DFT results

When the reaction SiH4(g) → SiH3* + H* (dissociative adsorption; SiH3 goes to the In atom and H to the N atom) at two top atoms that face each other across a trough (bare In and bare N) on bare InN(101̄0) surface (lateral cell area of 1.61 nm²) is calculated with r2SCAN+rVV10, the Bader charge of the reacting In atom at the transition state is 1.48 e, the Bader charge of the reacting N atom at the transition state is -1.41 e, the Bader charge of the reacting Si atom at the transition state is 2.08 e and the Bader charge of the reacting H atom at the transition state is -0.10 e.
When the reaction AsH2C(CH3)3(g) + Cl* → AsHC(CH3)3* + HCl(g) (exchange with a surface group; the molecule's H atom bonds to the surface group's Cl atom, and the rest of the molecule stays on the surface) at a surface In atom on otherwise clean 2×2-reconstructed InP(111)A (next to an H-covered P atom, in-plane cell area 1.80 nm²) is calculated with r2SCAN+rVV10, the Bader charge of the reacting In atom at the transition state is 0.95 e, the Bader charge of the reacting Cl atom at the transition state is -0.44 e, the Bader charge of the reacting As atom at the transition state is 0.14 e and the Bader charge of the reacting H atom at the transition state is 0.28 e.
When the reaction O-InCl2* + H2O → O-InCl(OH)* + HCl (co-reactant's ligand exchange; following O-H* + InCl3 → O-InCl2* + HCl; the grafted In is bonded to one O and one OH of the surface) on hydroxylated bixbyite In₂O₃(111) surface with a bridging OH density of 3.4 nm⁻² (lateral cell area of 1.78 nm²) is calculated with r2SCAN+rVV10 (remark: the saddle may be that of another motion), the Bader charge of the reacting In atom at the transition state is 1.83 e, the Bader charge of the reacting Cl atom at the transition state is -0.33 e, the Bader charge of the reacting O atom at the transition state is -1.23 e and the Bader charge of the reacting H atom at the transition state is 0.33 e.
When the reaction AsH2C(CH3)3(g) + CH3* → AsHC(CH3)3* + CH4(g) (exchange with a surface group; the molecule's H atom bonds to the surface group's C atom, and the rest of the molecule stays on the surface) at a surface In atom on otherwise bare InSb(110) (next to an H-covered Sb atom, in-plane cell area 1.80 nm²) is calculated with r2SCAN+rVV10, the Bader charge of the reacting In atom at the transition state is 0.71 e, the Bader charge of the reacting C atom at the transition state is -0.41 e, the Bader charge of the reacting As atom at the transition state is 0.27 e and the Bader charge of the reacting H atom at the transition state is 0.15 e.